Calculated properties

Calculations on a S-on-N substitution (SN) in MgGeN<sub>2</sub> (I-42d) (1 in every 20 substituted) with WC (remark: doubtful: it includes the strain energy of another functional's geometry) yield a substitution energy E<sub>sub</sub> of 2.48 eV.
With DFT-PBEsol, we obtain for Te substituting for S (site 4 of 4) in MgPb6S7 (P-1) (1 in 14) a substitution energy E<sub>sub</sub> of 0.86 eV.
With DFT-PBEsol, we obtain for Au substituting for Si in hexagonal diamond Si (P63/mmc) (1 in 48) (remark: doubtful) a substitution energy E<sub>sub</sub> of 1.28 eV.
With PET-OMat-S (machine-learned potential), we obtain for a Mg-on-Hf substitution (MgHf) in orthorhombic-II HfO<sub>2</sub> (1 in every 8 substituted) a substitution energy E<sub>sub</sub> of 6.96 eV.
Calculations on a Cl-on-Se substitution (ClSe) in BaAg<sub>2</sub>SiSe<sub>2</sub>Te<sub>2</sub> (C2) (1 in every 8 substituted) with DFT-PBEsol (remark: doubtful) yield a substitution energy E<sub>sub</sub> of 0.27 eV.
With DFT (LDA), we obtain for a Pd-on-Ni substitution (PdNi) in Na<sub>2</sub>NiH<sub>4</sub> (I4/mmm) (1 in every 9 substituted) (remark: doubtful: it includes the strain energy of another functional's geometry) a substitution energy E<sub>sub</sub> of -0.30 eV.
With TM, we obtain for Sb substituting for Ge (site 4 of 4) in Sn5Ge7 (P-4m2) (1 in 14) (remark: doubtful: it includes the strain energy of another functional's geometry) a substitution energy E<sub>sub</sub> of 0.55 eV.
With DFT-PBEsol, we obtain for a N-on-O substitution (NO) in Ba<sub>2</sub>PtInO<sub>6</sub> (Fm-3m) (1 in every 24 substituted) a substitution energy E<sub>sub</sub> of 3.88 eV.